{"formula": "PbHgTe2", "sg": "R-3m", "xc": "PBE", "formation energy [eV per atom]": -0.19}
{"formula": "GeSe", "case": "sheet, uniaxial ε = +2.4% along the shortest lattice translation", "xc": "PBEsol", "transverse strain in the plane [%]": -1.549}
{"formula": "NbTaAg2O6", "sg": "#148", "case": "uniaxially strained by +1% along [0001]", "xc": "HSE06@PBE", "theoretical band gap [eV]": 3.39}
{"formula": "ZrHf3Se8", "case": "sheet, uniaxial ε = +1.5% along the shortest lattice translation", "xc": "PBEsol", "electron affinity [eV]": 5.13}
{"formula": "AgInS2", "sg": "R-3m", "xc": "PBE", "lowest optical phonon at the zone centre (negative if imaginary) [cm⁻¹]": 55.90}
{"formula": "alpha-CsCl", "sg": "Pm-3m", "case": "at 2 GPa", "xc": "r²SCAN", "theoretical smallest direct gap [eV]": 5.755, "expt.": "CsCl (CsCl type, Pm-3m) at ambient pressure: band gap 8.3 eV (mostly low-temperature values)"}
{"formula": "ZrHfS3O", "sg": "#38", "xc": "r²SCAN", "density of states within about 0.2 eV of the Fermi level [states/eV per atom]": 0.025}
{"formula": "InAl2Bi3", "sg": "P3m1", "xc": "BLYP+D3", "volume [Å³ per atom]": 36.0}
{"formula": "Co6ZrGe4Si2", "sg": "#187", "xc": "TPSS", "density of states within about 0.4 eV of the Fermi level [states/eV per atom]": 0.637}
{"formula": "AlIn2N2Sb", "sg": "#44", "xc": "PBEsol", "formation energy [eV per atom]": -0.05}
{"formula": "Fe2Mn", "sg": "#164", "case": "-1.5% equibiaxial strain in (0001)", "xc": "PET-OMat-S (machine-learned potential)", "remark": "without LO-TO splitting", "highest zone-center phonon frequency [cm⁻¹]": 248}
{"formula": "B2 ErZn", "sg": "#221", "xc": "PBE", "net magnetic moment [μB per atom]": 1.22}